First-principles data

r²SCAN, harmonic gives hexagonal Ag5Sr [P6/mmm] a lowest optical phonon at Γ (negative if imaginary) by r2SCAN of 49 cm⁻¹, a highest phonon at Γ without the LO shift by r2SCAN of 183 cm⁻¹, a lowest phonon among the waves that double the cell (negative if imaginary) by r2SCAN of 23 cm⁻¹, a most imaginary phonon (negative, or 0 if there is none) by r2SCAN of 0 cm⁻¹, a top of the phonon spectrum by r2SCAN of 202 cm⁻¹ and a mean phonon frequency by r2SCAN of 99 cm⁻¹.